Computed values

At the r2SCAN level, Sr2MgAl3 in Cm shows an average distance from Al to its 10 nearest neighbors of 3.238 Å.
According to r2SCAN, Fe2AlGa3 in C2 has an average distance from Al to its 10 nearest neighbors of 2.640 Å and an average distance from Ga to its 10 nearest neighbors of 2.640 Å.
At the r2SCAN level, orthorhombic ordered AgCuAl2.5In1.5 in Fmm2 shows an average distance from Al to its 10 nearest neighbors of 2.886 Å.